Simulation summary

At the r2SCAN level, Ni12InSn3 (P4/mmm) shows a ρλ along the worst axis of 38.0 ×10⁻¹⁶ Ω m² and a current spin polarization of 28 %.
According to r2SCAN, Sc2RhGa3 (Fmmm) has a number of electrons in occupied 4p states per Ga atom of 2.4 and a DOS-weighted average of E − E<sub>F</sub> over occupied Ga 4p states of -3.21 eV.
At the r2SCAN level, BeInAlS<sub>4</sub> (beryllium indium aluminum sulfide) (I-4, No. 82) shows a conduction-band effective mass of 0.31 mₑ.
According to r2SCAN, Pt<sub>2</sub>FeAl intermetallic (Pmmm, No. 47) has a total magnetic moment per atom of 0.00 μB per atom.
At the r2SCAN level, SrPtSnGe<sub>2</sub> (strontium platinum tin germanide) (I4mm, No. 107) shows a ρλ along the worst axis of 20.9 ×10⁻¹⁶ Ω m².
According to r2SCAN+rVV10, Li<sub>2</sub>AmBr<sub>6</sub> (lithium americium bromide) (P-31m, No. 162) has a Bader volume averaged over Li sites of 3.8 Å3, a Bader volume averaged over Am sites of 19.1 Å3 and a Bader volume averaged over Br sites of 37.4 Å3.
At the r2SCAN level, LaRh<sub>3</sub>In<sub>2</sub> intermetallic (P6/mmm, No. 191) shows an electric field gradient V<sub>zz</sub> at In of -20.3 ×10²¹ V/m², a η<sub>Q</sub>(In) of 0.00, an In quadrupolar coupling magnitude of 379 MHz and a frequency of the uppermost In NQR line of 63.1 MHz.
At the r2SCAN level, La<sub>4</sub>IrPtAu<sub>2</sub> intermetallic (P2/m, No. 10) shows a NN La–Ir separation of 2.90 Å, a NN La–Pt separation of 2.97 Å and a NN La–Au separation of 3.13 Å.
According to r2SCAN, La2IrCuGe4 (Amm2) has an absorption cross section per unit volume of a small sphere in water from 400 to 700 nm of 16 μm²/μm³ and an absorption cross section per unit volume of a small sphere in water from 700 to 1350 nm of 5.8 μm²/μm³.
At the r2SCAN level, BaMgAg<sub>2</sub> intermetallic (Pmmn, No. 59) shows an elastic constant C<sub>11</sub> of 60.7 GPa, an elastic constant C<sub>12</sub> of 25.8 GPa, an elastic constant C<sub>13</sub> of 21.7 GPa, an elastic constant C<sub>22</sub> of 47.9 GPa, an elastic constant C<sub>23</sub> of 21.7 GPa and an elastic constant C<sub>33</sub> of 46.7 GPa.
At the r2SCAN+rVV10 level, CsAcZnSe<sub>3</sub> (cesium actinium zinc selenide) (Cmcm, No. 63) shows a NN Zn–Se separation of 2.43 Å, a NN Ac–Se separation of 3.07 Å and a NN Cs–Se separation of 3.65 Å.
At the r2SCAN+rVV10 level, o-SiP shows an elastic constant C<sub>11</sub> of 171 GPa, an elastic constant C<sub>12</sub> of 24.6 GPa, an elastic constant C<sub>13</sub> of 9.7 GPa, an elastic constant C<sub>22</sub> of 130 GPa, an elastic constant C<sub>23</sub> of 15.0 GPa and an elastic constant C<sub>33</sub> of 26.2 GPa.
According to r2SCAN, BaAu2In5 (C2/m) has an ω<sub>p</sub> of 4.51 eV, a √⟨v_F²⟩ of 7.68 ×10⁵ m/s, a bulk resistivity × electron mean free path of 19.4 ×10⁻¹⁶ Ω m², a minimum plasma energy ħω_p of 4.00 eV, a highest plasma frequency ω<sub>p</sub> in any direction of 5.08 eV and a figure of merit ρλ along the optimal transport axis of 15.6 ×10⁻¹⁶ Ω m².
At the r2SCAN level, Sc<sub>3</sub>RuSi<sub>3</sub> (scandium ruthenium silicide) (Pnma, No. 62) shows a Re ε<sub>r</sub> at 633 nm wavelength of 3.7 and an imaginary relative permittivity (2nk) at 633 nm of 19.
According to r2SCAN, Pt<sub>2</sub>ZnAl<sub>3</sub> intermetallic (Pmc2<sub>1</sub>, No. 26) has a colour parameter L* of 73, an a* coordinate in CIELAB color space of 3, a CIELAB b* (+ yellow, − blue) of -3 and a chroma in the CIE L*a*b* colour space of 5.
At the r2SCAN level, Pd8Ga2Sn (Immm) shows a ρλ along the worst axis of 14.8 ×10⁻¹⁶ Ω m².
At the r2SCAN level, Zr<sub>6</sub>AuIn intermetallic (P4/mmm, No. 123) shows a hyperbolic bandwidth of 0.00 eV and a mean imaginary part of the interband dielectric function from 800 to 2500 nm of 51.
According to r2SCAN+rVV10, Sr<sub>7</sub>Sb<sub>3</sub>O<sub>2</sub> (I4/mmm, No. 139) (remark: metallic, and in good metals electrons carry most of the heat) has a K/G of 1.75, a longitudinal wave velocity of 4.12 km/s, a transverse sound velocity of 2.35 km/s, a mean acoustic wave velocity of 2.61 km/s, a Debye temp. of 254 K and a minimum lattice thermal conductivity κ<sub>min</sub> of 0.52 W/mK.
According to r2SCAN, Zr<sub>5</sub>FeSb<sub>2</sub> (zirconium iron antimonide) (I4/mcm, No. 140) has a Bader volume averaged over Zr sites of 17.6 Å3, a Bader volume averaged over Fe sites of 20.9 Å3 and a Bader volume averaged over Sb sites of 30.7 Å3.
At the r2SCAN+rVV10 level, MnSnTe<sub>2</sub> (manganese tin telluride) (R-3m, No. 166) shows a g(E<sub>F</sub>) of 0.042 per eV per atom.
At the r2SCAN+rVV10 level, BaSr<sub>2</sub>Zn<sub>2</sub>Ga<sub>2</sub> intermetallic (R-3m, No. 166) shows an imaginary dielectric function ε<sub>2</sub> (interband only) at 0.5 eV of 37, an imaginary dielectric function ε<sub>2</sub> (interband only) at 0.75 eV of 32, an imaginary dielectric function ε<sub>2</sub> (interband only) at 1 eV of 31, an imaginary dielectric function ε<sub>2</sub> (interband only) at 1.25 eV of 30, an imaginary dielectric function ε<sub>2</sub> (interband only) at 1.5 eV of 20 and an imaginary dielectric function ε<sub>2</sub> (interband only) at 2 eV of 8.1.
At the r2SCAN level, Y<sub>2</sub>AuZn<sub>3</sub>Ga<sub>4</sub> intermetallic (P-4m2, No. 115) shows a reflectance at 450 nm of 56 %, a reflectance at 550 nm of 56 %, a reflectance at 633 nm of 58 % and a reflectance at 650 nm of 59 %.
At the r2SCAN shifted to the HSE06 gap level, Rb<sub>2</sub>AcReN<sub>4</sub> (rubidium actinium rhenium nitride) (Pmn2<sub>1</sub>, No. 31) shows a zero-frequency electronic refractive index of 2.17, an optical dielectric constant of 4.73, a refractive index n (λ = 589 nm) of 2.29, a Δn(λ → ∞) of 0.109, a Δn(589 nm) of 0.142 and an Abbe number V<sub>d</sub> of 13.
At the r2SCAN shifted to the HSE06 gap level, Rb<sub>4</sub>BaSi<sub>3</sub>O<sub>9</sub> (Ama2, No. 40) shows a photon energy hν at the 1 per micron onset of direct absorption of 6.63 eV, a calculated blueshift of the absorption onset from the bandgap of 0.75 eV, a photon energy hν at the 10 per micron onset of direct absorption of 7.53 eV, an α<sub>dir</sub>(589 nm) of 0.00 per μm and a photovoltaic efficiency limit of a 0.5 μm film from direct optical transitions of 0.0 %.
At the r2SCAN level, Ca<sub>4</sub>AgAl<sub>3</sub> intermetallic (Pmm2, No. 25) shows a ρλ along the worst axis of 89.1 ×10⁻¹⁶ Ω m².
According to HSE06, Ba<sub>4</sub>Fe<sub>3</sub>O<sub>10</sub> (barium iron oxide) (I4/mmm, No. 139) has a calculated band gap in one spin channel of 1.73 eV.
At the r2SCAN level, VNiRuGa intermetallic (I-4m2, No. 119) shows a g(E<sub>F</sub>) of 0.36 per eV per atom.
According to r2SCAN shifted to the HSE06 gap, CaPa<sub>2</sub>MoO<sub>8</sub> (calcium protactinium molybdenum oxide) (Cmmm, No. 65) has a n<sub>a</sub>(589 nm) of 2.39, a b-axis refractive index at 589 nm of 2.09 and a n (E ∥ c, λ = 589 nm) of 2.31.
At the r2SCAN level, Ba2MgZn4Sn3 (P-4m2) shows an imaginary dielectric function ε<sub>2</sub> (interband only) at 0.5 eV of 32, an imaginary dielectric function ε<sub>2</sub> (interband only) at 0.75 eV of 23, an imaginary dielectric function ε<sub>2</sub> (interband only) at 1 eV of 18, an imaginary dielectric function ε<sub>2</sub> (interband only) at 1.25 eV of 19, an imaginary dielectric function ε<sub>2</sub> (interband only) at 1.5 eV of 22 and an imaginary dielectric function ε<sub>2</sub> (interband only) at 2 eV of 24.
According to r2SCAN, Hf<sub>4</sub>CuGe (hafnium copper germanide) (I422, No. 97) has a ρλ along the worst axis of 17.6 ×10⁻¹⁶ Ω m² and a current spin polarization of 4 %.
At the r2SCAN level, K4IO6 (R-3c) shows a volume magnetization μ<sub>0M</sub> of 0.060 T and a spin polarisation P(E<sub>F</sub>) of -100 %.
According to r2SCAN, ZrCoB<sub>4</sub> (zirconium cobalt boride) (Pbam, No. 55) has a Co quadrupolar coupling magnitude of 38.1 MHz and a frequency of the uppermost Co NQR line of 7.66 MHz.